Calculated properties

Task: estimate the r2SCAN+rVV10 result for the etch step (*N)2Si(OH)2 + H2O(g) → (*N)Si(OH)3 + *NH (H2O breaking the Si-N back bond; once the site has reacted with 1 H2O; the site also has a dative bond to *NH2) on OH/NH-terminated β-Si3N4(0001) (6.0 OH/nm², 6.0 NH/nm²) (simulation box with 1.50 nm² in-plane area) (remark: the surface is metastable, as it has a lower form; charges from the smooth valence density).
Answer: Bader charge of the reacting N atom at the transition state -2.19 e, Bader charge of the reacting Si atom at the transition state 3.15 e, Bader charge of the reacting O atom at the transition state -1.43 e and Bader charge of the reacting H atom at the transition state 0.64 e

Task: estimate the r2SCAN+rVV10 result for the reaction CH3(g) + H* → CH4(g) (abstraction by a radical) at a surface N atom on H-covered GaN(000-1) (H on three top atoms in four, 1.05 nm² cell).
Answer: Bader charge of the reacting N atom at the transition state -1.36 e, Bader charge of the reacting H atom at the transition state 0.26 e and Bader charge of the reacting C atom at the transition state -0.13 e